Calculated properties

We ran optB88-vdW on MoSnSe₄ (molybdenum tin selenide) [P6̄m2] and found that its near-Fermi-level density of states (DOS, window half-width ≈ 0.2 eV) is 0.304 states/eV per atom. We ran MS2 on GeNi₂Si [P2₁/m] and found that its near-Fermi-level density of states (DOS, window half-width ≈ 0.2 eV) is 0.272 states/eV per atom.